a ferroelectric Pca2_1 Hf₀.₅Zr₀.₅O₂(001) film sandwiched between O-terminated RuO₂(100) electrodes under short-circuit conditions (8 cation planes thick, ordered alloy, rutile RuO2 strained to fit the film, abrupt single-domain model, polarization counted from cubic fluorite, with 1/2 O added and 1/2 H added for each outermost cation at its top interface, polarized toward the top interface) was studied in r²SCAN+rVV10 (remark: not checked against measurements), where its out-of-plane polarization in the film's middle as a share of the bulk's equals 105 %.